DFT results

With HSE06 on r²SCAN geometries, we obtain for a Ga atom (bonded to 5 O at 1.85 to 2.15 Å) in amorphous InGaZnO4 of low density (4.75 g/cm³) (defect-free, quenched sample 8) (remark: such values missed their lab check; a learned potential made the glass) a nuclear quadrupole coupling constant C_Q of ⁷¹Ga of -25.2 MHz.